DFT results

DFT (r2SCAN) gives Mg2AlGe2P5 (C2221) a change of the gap with temperature near 300 K at a fixed lattice, with r2SCAN's phonons of -0.363 meV/K.
DFT (r2SCAN) predicts that monticellite (CaMgSiO4) (Pnma) has a change of the gap with temperature near 300 K at a fixed lattice, with r2SCAN's phonons of -0.809 meV/K.